Simulation summary

Formula & Symmetry & Theory & Result \\
\hline
Nb$_2$Ba$_4$TeO$_{12}$ & R3m & r2SCAN & B/G 1.92; speed of longitudinal sound waves 5.38 km s⁻¹; transverse sound velocity 2.98 km s⁻¹; Debye-averaged speed of sound 3.32 km s⁻¹; T$_D$ 406 K; minimum lattice thermal conductivity 1.1 W/m-K \\
CoW$_3$B$_4$ & Pmm2 & r2SCAN & real part of the dielectric constant at a wavelength of 633 nm 0.57; Im(ε) at 633 nm 23 \\
U$_6$Pd$_4$Rb$_2$Se$_{17}$ & P4/mnc & r2SCAN+rVV10 & net magnetic moment μ 0.41 μB per atom \\
ZrPd3Zn2 & P-3m1 & r2SCAN & cell volume per atom 15.5 A^3/atom \\
V$_4$MnO$_{12}$ & P1 & r2SCAN+U & average volume of manganese atoms by Bader partitioning 6.6 Å³; average volume of vanadium atoms by Bader partitioning 6.5 Å³; average volume of oxygen atoms by Bader partitioning 12.6 Å³ \\
C4H9Br2NO2Pb2 & P-1 & r2SCAN+rVV10 & bandgap pressure coefficient α$_P$ -172 meV/GPa; calculated change in band gap per unit volumetric strain 2.82 eV; calculated dE_g^dir/d ln V 2.19 eV; incompressibility K 16.3 GPa \\
Au$_6$Mg$_5$Ca & P2/m & r2SCAN & N(E$_F$) 0.28 per eV per atom \\
C$_6$H$_4$BO$_2$Br & C2/c & r2SCAN+rVV10 & average electron effective mass 1.80 m_0 \\
ScGdRb$_2$S$_4$ & P$\bar{3}$m1 & r2SCAN+rVV10 & in-plane electron effective mass m*$_{ab}$ 0.74 m_0; c-axis electron effective mass 1.4 m_0 \\
In$_{10}$Ag$_2$Ba & Fmmm & r2SCAN & Ba 5p electron count per atom (filled states) 6.0; centre of gravity of the occupied Ba 5p states with respect to the Fermi energy -14.23 eV; Ag 4d electron count per atom (filled states) 9.8; centre of gravity of the occupied Ag 4d states with respect to the Fermi energy -5.33 eV; In 5s electron count per atom (filled states) 1.3; centre of gravity of the occupied In 5s states with respect to the Fermi energy -4.97 eV \\
Zn$_2$PtMg$_8$ & C2/m & r2SCAN & V$_{zz}$(Zn) 2.06 ×10²¹ V/m²; asymmetry parameter of the electric field gradient at Zn 0.64; Zn quadrupolar coupling magnitude 6.06 MHz; Zn NQR frequency ν$_{NQR}$ (highest line) 1.70 MHz \\
Pt$_5$RhY$_8$ & I$\bar{4}$ & r2SCAN & plasma frequency 2.78 eV; RMS Fermi velocity 3.78 ×10⁵ m/s; ρλ 28.2 ×10⁻¹⁶ Ω m²; lowest Drude plasma frequency 2.66 eV; maximum plasma frequency 2.84 eV; ρλ product along the best axis 27.7 ×10⁻¹⁶ Ω m² \\